According to r2SCAN+rVV10, rhombohedral K4La3PuTe8 in R-3m, rhombohedral has an abs(m_spin) on Pu (SOC) of 4.80 μ_B and a total m_s (with SOC) of 4.86 μB per formula unit. According to r²SCAN, hexagonal HfMn6Ge6 in P6/mmm, hexagonal has an abs(m_spin) on Mn (SOC) of 2.43 μ_B. At the r2SCAN+U level, monoclinic Rb3NpO4 in P2/c, monoclinic shows an abs(m_spin) on Np (SOC) of 1.67 μ_B and a total m_s (with SOC) of 1.88 μB per formula unit. According to r2SCAN+rVV10, trigonal Cm2TeS2 in P-3m1, trigonal has a Cm spin moment magnitude (with SOC) of 6.50 μ_B. At the r2SCAN+U level, Tl2NiInF6 in Fm-3m shows an abs(m_spin) on Ni (SOC) of 1.67 μ_B, an abs(m_spin) on In (SOC) of 0.16 μ_B and a total m_s (with SOC) of 1.00 μB per formula unit. According to r2SCAN+U, MnHf(AsO4)2 in I-4m2 has an abs(m_spin) on Mn (SOC) of 4.30 μ_B. According to r²SCAN, monoclinic FeIr2 in Cm, monoclinic has an abs(m_spin) on Fe (SOC) of 3.13 μ_B and an abs(m_spin) on Ir (SOC) of 0.10 μ_B. At the r²SCAN level, hexagonal Ta4Co3 in P6/mmm, hexagonal shows an abs(m_spin) on Co (SOC) of 1.20 μ_B. According to r²SCAN, cubic Yb4As3 has an abs(m_spin) on Yb (SOC) of 0.13 μ_B and a total m_s (with SOC) of 0.50 μB per formula unit. At the r2SCAN+U level, Sr4Fe3ReO12 in Im-3m shows an abs(m_spin) on Fe (SOC) of 3.90 μ_B. At the r2SCAN+U level, tetragonal Tl2MnF5 in P4/mmm, tetragonal shows an abs(m_spin) on Mn (SOC) of 3.28 μ_B. According to r2SCAN+U, CaFe2NpO6 in P1 has an abs(m_spin) on Fe (SOC) of 3.39 μ_B, an abs(m_spin) on Np (SOC) of 1.09 μ_B and a total m_s (with SOC) of 0.94 μB per formula unit. At the r2SCAN+U level, rhombohedral Mg2MnPuO6 in R3, rhombohedral shows an abs(m_spin) on Mn (SOC) of 2.89 μ_B, an abs(m_spin) on Pu (SOC) of 3.26 μ_B and a total m_s (with SOC) of 6.84 μB per formula unit. At the r²SCAN level, MgFeRhIr in F-43m shows an abs(m_spin) on Fe (SOC) of 3.41 μ_B, an abs(m_spin) on Rh (SOC) of 0.55 μ_B, an abs(m_spin) on Ir (SOC) of 0.49 μ_B and a total m_s (with SOC) of 4.22 μB per formula unit. According to r2SCAN+rVV10, triclinic AuIrF6 in P-1, triclinic has an abs(m_spin) on Au (SOC) of 0.47 μ_B and a total m_s (with SOC) of 1.73 μB per formula unit. According to r2SCAN+U, Ba3AcMn2O8 in Amm2 has an abs(m_spin) on Mn (SOC) of 3.13 μ_B and a total m_s (with SOC) of 7.00 μB per formula unit. At the r²SCAN level, tetragonal ZrTiSn in I4/mmm, tetragonal shows an abs(m_spin) on Ti (SOC) of 0.85 μ_B. According to r²SCAN, tetragonal Eu2SbH in P4/nmm, tetragonal has an abs(m_spin) on Eu (SOC) of 6.63 μ_B and a total m_s (with SOC) of 13.96 μB per formula unit. According to r²SCAN, Na3PuO4(OH)2 in Fdd2 has an abs(m_spin) on Pu (SOC) of 0.94 μ_B and a total m_s (with SOC) of 0.96 μB per formula unit. According to r2SCAN+U+rVV10, monoclinic CsTiI3 in C2/c, monoclinic has an abs(m_spin) on Ti (SOC) of 1.66 μ_B. At the r2SCAN+U level, rhombohedral NaLi2NpCl6 in R3, rhombohedral shows an abs(m_spin) on Np (SOC) of 3.57 μ_B and a total m_s (with SOC) of 3.88 μB per formula unit. According to r²SCAN, monoclinic Sr6RuIr2O12 in C2/m, monoclinic has an abs(m_spin) on Ru (SOC) of 1.11 μ_B and a total m_s (with SOC) of 2.91 μB per formula unit. At the r²SCAN level, hexagonal LiBa3Ir2O9 in P63/mmc, hexagonal shows an abs(m_spin) on Ir (SOC) of 0.74 μ_B. At the r²SCAN level, tetragonal La2NiIr4As3 in P-4m2, tetragonal shows an abs(m_spin) on Ni (SOC) of 0.53 μ_B. At the r²SCAN level, orthorhombic MnNp2N3 in Immm, orthorhombic shows an abs(m_spin) on Mn (SOC) of 2.47 μ_B, an abs(m_spin) on Np (SOC) of 2.67 μ_B and a total m_s (with SOC) of 3.54 μB per formula unit. At the r2SCAN+U level, NaPuGe2Br8 in P-1 shows an abs(m_spin) on Pu (SOC) of 4.64 μ_B and a total m_s (with SOC) of 4.85 μB per formula unit. According to r²SCAN, tetragonal ZrMnIr2 in P4/mmm, tetragonal has an abs(m_spin) on Mn (SOC) of 3.91 μ_B. According to r2SCAN+rVV10, monoclinic TlRhNpS3 in P21/m, monoclinic has an abs(m_spin) on Rh (SOC) of 0.18 μ_B and an abs(m_spin) on Np (SOC) of 2.95 μ_B. At the r2SCAN+rVV10 level, tetragonal CsTl2CuCl5 in I4/mcm, tetragonal shows an abs(m_spin) on Cu (SOC) of 0.51 μ_B. At the r2SCAN+U level, rhombohedral Ca2CoWO6 in R3, rhombohedral shows an abs(m_spin) on Co (SOC) of 2.59 μ_B. According to r²SCAN, Sc7Fe2Te2 in Imm2 has an abs(m_spin) on Fe (SOC) of 2.27 μ_B and a total m_s (with SOC) of 1.31 μB per formula unit. At the r2SCAN+U+rVV10 level, monoclinic KBiCuCl6 in C2, monoclinic shows an abs(m_spin) on Cu (SOC) of 0.62 μ_B and a total m_s (with SOC) of 1.00 μB per formula unit.